Computed values

Within EAM (force field), B33 ZrNi(010) (15.0 Å thick film) is found to have a surface energy of 2.03 J/m².
Bi substituting for Pb in PbCdTe2 in R-3m (1 in 7) was studied in vdW-DF-C09, where its density of states within about 0.4 eV of the Fermi level equals 0.152 states/eV per atom.
A lead substitutional on germanium (next to 6 Co and 3 Ti) in Co3 Ge2 Si1 Ti3 in P3 (1 in every 6 substituted) was studied in rSCAN (remark: doubtful: it includes the strain energy of another functional's geometry), where its substitution energy equals 2.18 eV.
Within rev-vdW-DF2, a neutral molybdenum antisite on the tellurium site in Mo1 S3 Te1 W1 in P3m1 (24-atom supercell) is found to have a mean outward shift of the defect site's first shell of neighbours of -0.083 Å and a largest shift of a host atom of 0.100 Å.
Within MS2, a 2D form of Mo1 S2 Se2 Ta1 in Cm (2L) (remark: doubtful) is found to have a work function of 5.85 eV.
Within MACE-MPA-0 (machine-learned potential), a zinc substitutional on platinum in B19 TiPt (1 in every 16 substituted) is found to have a substitution energy of 1.44 eV.
Within r²SCAN+rVV10, ZrWMo2Se2Te6 in Pm (remark: doubtful: it includes the strain energy of another functional's geometry) is found to have an energy of mixing from WMoSeTe3 and ZrMoSeTe3 in the Pm structure of 33.93 meV/atom.
Al1 Ga3 In2 N6 in C2/m was studied in PBE (remark: doubtful), where its mean electronic relative permittivity equals 8.774 and its long-wavelength refractive index (mean over directions) equals 2.962.
Hg1 S1 Se1 Zn1 in R3m was studied in MACE-MPA-0 (machine-learned potential) (remark: without LO-TO splitting), where its highest zone-center phonon frequency equals 272 cm⁻¹.
ordered Ga0.375Al0.625Sb in Cm was studied in PET-OMat-S+D3(BJ) (machine-learned potential), where its elastic Debye temperature equals 266.0 K.
The (10-10) surface of WMoGe2 in P-3m1 (8.2 Å film) was studied in PBEsol, where its work function equals 4.48 eV.
Within PET-OMAD-S (machine-learned potential), ordered Zr0.5Ti0.5Si(100) in Pmn2_1 (7.5 Å thick film) is found to have a surface energy of 2.04 J/m².